β-Si3N4 (space group P63/m), neutral N vacancy (site 1 of 2), 28-atom cell, Si-rich | PBEsol (remark: doubtful: it includes the strain energy of another functional's geometry) | energy of formation: 3.66 eV
Br2 Cd1 Cl2 Zn1 (space group Cm), 2D sheet, 1 layer | r2SCAN+D3(BJ) | electron band mass: 0.41 m0
Li8 S3 Se1 (space group Pm-3m) | PBEsol | formation energy: -1.33 eV per atom
Li1 S4 Ti2 (space group Fd-3m) | PBE (remark: doubtful) | magnetic moment: 0.03 Bohr magnetons per atom
N-phase NaNbO$_3$ (11-20) surface, 8.2 Å film | PBE (remark: doubtful: it includes the strain energy of another functional's geometry) | surface energy: 0.89 J/m2
MgZn7O8 (space group P3m1), neutral Zn vacancy (site 6 of 7), 48-atom cell | PBE | average outward displacement of the defect's nearest neighbors: 0.275 Å | largest displacement magnitude among host-lattice atoms: 0.354 Å
C11b NbSi2 (space group I4/mmm), (001) surface, 16.3 Å film | LDA | average nearest-neighbor distance: 2.575 Å | distance between the top and bottom atomic planes of the slab: 14.36 Å | shortest interatomic distance: 2.494 Å
SnGeSe2 (space group Pmc21) | LDA (remark: doubtful: it includes the strain energy of another functional's geometry) | formation energy: -0.30 eV per atom